crystal; symmetry; case; theory; result
ScAg2In4; P4/mmm; -; r²SCAN; "ρ(300 K) for 8 nm × 8 nm wire (r2SCAN, SOC-corrected where applicable) 36.2 μΩ·cm; τ_Drude (300 K, r2SCAN, SOC-corrected where applicable) 11.0 fs; Ziman resistivity ρe-ph at T = 77 K 3.44 μΩ·cm; r2SCAN plasma energy including any spin-orbit correction 5.12 eV; r2SCAN phonon-limited temperature coefficient of resistivity α at 300 K with any correction for spin-orbit coupling 0.347 % per K; resistivity anisotropy ρ_max/ρ_min (r2SCAN, with any spin-orbit correction) 1.18"
Sr2N; R-3m; -; r²SCAN; "ρ(300 K) for 8 nm × 8 nm wire (r2SCAN, SOC-corrected where applicable) 28.1 μΩ·cm; τ_Drude (300 K, r2SCAN, SOC-corrected where applicable) 85.1 fs; phonon contribution to the resistivity at 77 K from Ziman's formula with the r2SCAN functional and any spin-orbit coupling (SOC) correction 1.15 μΩ·cm; r2SCAN plasma energy including any spin-orbit correction 2.61 eV; r2SCAN phonon-limited temperature coefficient of resistivity α at 300 K with any correction for spin-orbit coupling 0.385 % per K; electrical resistivity anisotropy ratio (max/min) 16.32"
eta-Al2NiTi3N; -; -; r²SCAN; "ρ(300 K) for 8 nm × 8 nm wire (r2SCAN, SOC-corrected where applicable) 124.8 μΩ·cm; τ_Drude (300 K, r2SCAN, SOC-corrected where applicable) 27.4 fs; Ziman resistivity ρe-ph at T = 77 K 5.34 μΩ·cm; r2SCAN plasma energy including any spin-orbit correction 1.60 eV; r2SCAN phonon-limited temperature coefficient of resistivity α at 300 K with any correction for spin-orbit coupling 0.426 % per K; resistivity anisotropy ρ_max/ρ_min (r2SCAN, with any spin-orbit correction) 1.00"
EuGe2-type CaSi2; P-3m1; -; r²SCAN; "ρ(300 K) for 8 nm × 8 nm wire (r2SCAN, SOC-corrected where applicable) 55.7 μΩ·cm; τ_Drude (300 K, r2SCAN, SOC-corrected where applicable) 23.6 fs; phonon contribution to the resistivity at 77 K from Ziman's formula with the r2SCAN functional and any spin-orbit coupling (SOC) correction 2.77 μΩ·cm; r2SCAN plasma energy including any spin-orbit correction 2.97 eV; r2SCAN phonon-limited temperature coefficient of resistivity α at 300 K with any correction for spin-orbit coupling 0.398 % per K; resistivity anisotropy ρ_max/ρ_min (r2SCAN, with any spin-orbit correction) 1.62"
MoTi; Cmmm; -; r²SCAN; "ρ(300 K) for 8 nm × 8 nm wire (r2SCAN, SOC-corrected where applicable) 24.2 μΩ·cm; Drude transport lifetime τtr at T = 300 K 5.09 fs; phonon contribution to the resistivity at 77 K from Ziman's formula with the r2SCAN functional and any spin-orbit coupling (SOC) correction 2.89 μΩ·cm; intraband plasma energy at the r2SCAN level 6.98 eV; r2SCAN phonon-limited temperature coefficient of resistivity α at 300 K with any correction for spin-orbit coupling 0.367 % per K; resistivity anisotropy ρ_max/ρ_min (r2SCAN, with any spin-orbit correction) 1.14"
In4AsSe3; I4/mmm; -; r²SCAN; "ρ(300 K) for 8 nm × 8 nm wire (r2SCAN, SOC-corrected where applicable) 35.8 μΩ·cm; Drude transport lifetime τtr at T = 300 K 4.96 fs; phonon contribution to the resistivity at 77 K from Ziman's formula with the r2SCAN functional and any spin-orbit coupling (SOC) correction 5.17 μΩ·cm; intraband plasma energy at the r2SCAN level 6.20 eV; r2SCAN phonon-limited temperature coefficient of resistivity α at 300 K with any correction for spin-orbit coupling 0.345 % per K; resistivity anisotropy ρ_max/ρ_min (r2SCAN, with any spin-orbit correction) 1.15"
Ga7PdBa2; P4mm; spin-orbit: if heavy; r²SCAN; ρ(300 K) for 8 nm × 8 nm wire (r2SCAN, SOC-corrected where applicable) 39.7 μΩ·cm
Y3P2Se; P-3m1; -; r²SCAN; "ρ(300 K) for 8 nm × 8 nm wire (r2SCAN, SOC-corrected where applicable) 38.5 μΩ·cm; τ_Drude (300 K, r2SCAN, SOC-corrected where applicable) 21.6 fs; phonon contribution to the resistivity at 77 K from Ziman's formula with the r2SCAN functional and any spin-orbit coupling (SOC) correction 1.96 μΩ·cm; r2SCAN plasma energy including any spin-orbit correction 3.77 eV; temperature coefficient of the phonon-limited resistivity at 300 K 0.381 % per K; resistivity anisotropy ρ_max/ρ_min (r2SCAN, with any spin-orbit correction) 2.34"
Ti2CSe; P6_3/mmc; -; r²SCAN; "ρ(300 K) for 8 nm × 8 nm wire (r2SCAN, SOC-corrected where applicable) 48.6 μΩ·cm; τ_Drude (300 K, r2SCAN, SOC-corrected where applicable) 30.3 fs; phonon contribution to the resistivity at 77 K from Ziman's formula with the r2SCAN functional and any spin-orbit coupling (SOC) correction 1.31 μΩ·cm; r2SCAN plasma energy including any spin-orbit correction 2.70 eV; r2SCAN phonon-limited temperature coefficient of resistivity α at 300 K with any correction for spin-orbit coupling 0.461 % per K; resistivity anisotropy ρ_max/ρ_min (r2SCAN, with any spin-orbit correction) 1.27"
Nb3TiC4; Cmmm; -; r²SCAN; "ρ(300 K) for 8 nm × 8 nm wire (r2SCAN, SOC-corrected where applicable) 27.7 μΩ·cm; Drude transport lifetime τtr at T = 300 K 5.2 fs; phonon contribution to the resistivity at 77 K from Ziman's formula with the r2SCAN functional and any spin-orbit coupling (SOC) correction 2.24 μΩ·cm; intraband plasma energy at the r2SCAN level 6.46 eV; r2SCAN phonon-limited temperature coefficient of resistivity α at 300 K with any correction for spin-orbit coupling 0.429 % per K; resistivity anisotropy ρ_max/ρ_min (r2SCAN, with any spin-orbit correction) 1.00"
In4Na8K; I4/mmm; -; r²SCAN; "ρ(300 K) for 8 nm × 8 nm wire (r2SCAN, SOC-corrected where applicable) 15.6 μΩ·cm; τ_Drude (300 K, r2SCAN, SOC-corrected where applicable) 11.3 fs; Ziman resistivity ρe-ph at T = 77 K 4.13 μΩ·cm; r2SCAN plasma energy including any spin-orbit correction 4.85 eV; r2SCAN phonon-limited temperature coefficient of resistivity α at 300 K with any correction for spin-orbit coupling 0.340 % per K; resistivity anisotropy ρ_max/ρ_min (r2SCAN, with any spin-orbit correction) 4.53"
Mo2Si; I4/mcm; -; r²SCAN; "ρ(300 K) for 8 nm × 8 nm wire (r2SCAN, SOC-corrected where applicable) 27.9 μΩ·cm; τ_Drude (300 K, r2SCAN, SOC-corrected where applicable) 5.9 fs; phonon contribution to the resistivity at 77 K from Ziman's formula with the r2SCAN functional and any spin-orbit coupling (SOC) correction 4.66 μΩ·cm; r2SCAN plasma energy including any spin-orbit correction 4.85 eV; temperature coefficient of the phonon-limited resistivity at 300 K 0.375 % per K; resistivity anisotropy ρ_max/ρ_min (r2SCAN, with any spin-orbit correction) 2.33"
Sc6CN2; C2/m; -; r²SCAN; "ρ(300 K) for 8 nm × 8 nm wire (r2SCAN, SOC-corrected where applicable) 31.0 μΩ·cm; τ_Drude (300 K, r2SCAN, SOC-corrected where applicable) 19.0 fs; phonon contribution to the resistivity at 77 K from Ziman's formula with the r2SCAN functional and any spin-orbit coupling (SOC) correction 1.95 μΩ·cm; intraband plasma energy at the r2SCAN level 2.85 eV; r2SCAN phonon-limited temperature coefficient of resistivity α at 300 K with any correction for spin-orbit coupling 0.446 % per K; resistivity anisotropy ρ_max/ρ_min (r2SCAN, with any spin-orbit correction) 5.99"
CuSi; Immm; -; r²SCAN; "ρ(300 K) for 8 nm × 8 nm wire (r2SCAN, SOC-corrected where applicable) 14.4 μΩ·cm; τ_Drude (300 K, r2SCAN, SOC-corrected where applicable) 15.2 fs; phonon contribution to the resistivity at 77 K from Ziman's formula with the r2SCAN functional and any spin-orbit coupling (SOC) correction 0.90 μΩ·cm; r2SCAN plasma energy including any spin-orbit correction 6.57 eV; r2SCAN phonon-limited temperature coefficient of resistivity α at 300 K with any correction for spin-orbit coupling 0.395 % per K; resistivity anisotropy ρ_max/ρ_min (r2SCAN, with any spin-orbit correction) 1.31"
NaCuGe; I4/mmm; -; r²SCAN; "ρ(300 K) for 8 nm × 8 nm wire (r2SCAN, SOC-corrected where applicable) 14.1 μΩ·cm; Drude transport lifetime τtr at T = 300 K 17.3 fs; phonon contribution to the resistivity at 77 K from Ziman's formula with the r2SCAN functional and any spin-orbit coupling (SOC) correction 2.62 μΩ·cm; intraband plasma energy at the r2SCAN level 4.63 eV; r2SCAN phonon-limited temperature coefficient of resistivity α at 300 K with any correction for spin-orbit coupling 0.348 % per K; resistivity anisotropy ρ_max/ρ_min (r2SCAN, with any spin-orbit correction) 31.21"
Zr6ON2; P-31m; spin-orbit: if heavy; r²SCAN; ρ(300 K) for 8 nm × 8 nm wire (r2SCAN, SOC-corrected where applicable) 142.6 μΩ·cm
ScGe; Cmcm; -; r²SCAN; "ρ(300 K) for 8 nm × 8 nm wire (r2SCAN, SOC-corrected where applicable) 16.9 μΩ·cm; τ_Drude (300 K, r2SCAN, SOC-corrected where applicable) 14.2 fs; phonon contribution to the resistivity at 77 K from Ziman's formula with the r2SCAN functional and any spin-orbit coupling (SOC) correction 2.67 μΩ·cm; r2SCAN plasma energy including any spin-orbit correction 3.98 eV; r2SCAN phonon-limited temperature coefficient of resistivity α at 300 K with any correction for spin-orbit coupling 0.377 % per K; resistivity anisotropy ρ_max/ρ_min (r2SCAN, with any spin-orbit correction) 5.73"
TiGeSi; Cmcm; spin-orbit: if heavy; r²SCAN; ρ(300 K) for 8 nm × 8 nm wire (r2SCAN, SOC-corrected where applicable) 34.6 μΩ·cm
Sc2ZnGa5; Pbam; -; r²SCAN; "ρ(300 K) for 8 nm × 8 nm wire (r2SCAN, SOC-corrected where applicable) 27.0 μΩ·cm; Drude transport lifetime τtr at T = 300 K 13.2 fs; phonon contribution to the resistivity at 77 K from Ziman's formula with the r2SCAN functional and any spin-orbit coupling (SOC) correction 1.71 μΩ·cm; intraband plasma energy at the r2SCAN level 5.66 eV; r2SCAN phonon-limited temperature coefficient of resistivity α at 300 K with any correction for spin-orbit coupling 0.366 % per K; resistivity anisotropy ρ_max/ρ_min (r2SCAN, with any spin-orbit correction) 1.13"
FeB-type TiSi; Pnma; -; r²SCAN; "ρ(300 K) for 8 nm × 8 nm wire (r2SCAN, SOC-corrected where applicable) 55.3 μΩ·cm; τ_Drude (300 K, r2SCAN, SOC-corrected where applicable) 38.9 fs; phonon contribution to the resistivity at 77 K from Ziman's formula with the r2SCAN functional and any spin-orbit coupling (SOC) correction 1.56 μΩ·cm; r2SCAN plasma energy including any spin-orbit correction 2.46 eV; r2SCAN phonon-limited temperature coefficient of resistivity α at 300 K with any correction for spin-orbit coupling 0.421 % per K; resistivity anisotropy ρ_max/ρ_min (r2SCAN, with any spin-orbit correction) 1.05"
Cu2BaGe; R-3m; spin-orbit: if heavy; r²SCAN; ρ(300 K) for 8 nm × 8 nm wire (r2SCAN, SOC-corrected where applicable) 39.8 μΩ·cm
Ba3Ga2Al3; P63/mmc; -; r²SCAN; "ρ(300 K) for 8 nm × 8 nm wire (r2SCAN, SOC-corrected where applicable) 111.0 μΩ·cm; τ_Drude (300 K, r2SCAN, SOC-corrected where applicable) 7.1 fs; Ziman resistivity ρe-ph at T = 77 K 17.50 μΩ·cm; r2SCAN plasma energy including any spin-orbit correction 2.68 eV; r2SCAN phonon-limited temperature coefficient of resistivity α at 300 K with any correction for spin-orbit coupling 0.354 % per K; resistivity anisotropy ρ_max/ρ_min (r2SCAN, with any spin-orbit correction) 1.56"
Ga3CuLi4; R3m; spin-orbit: if heavy; r²SCAN; ρ(300 K) for 8 nm × 8 nm wire (r2SCAN, SOC-corrected where applicable) 21.5 μΩ·cm
YCa; R-3m; -; r²SCAN; "ρ(300 K) for 8 nm × 8 nm wire (r2SCAN, SOC-corrected where applicable) 111.5 μΩ·cm; Drude transport lifetime τtr at T = 300 K 11.8 fs; phonon contribution to the resistivity at 77 K from Ziman's formula with the r2SCAN functional and any spin-orbit coupling (SOC) correction 19.23 μΩ·cm; intraband plasma energy at the r2SCAN level 2.07 eV; r2SCAN phonon-limited temperature coefficient of resistivity α at 300 K with any correction for spin-orbit coupling 0.346 % per K; resistivity anisotropy ρ_max/ρ_min (r2SCAN, with any spin-orbit correction) 2.28"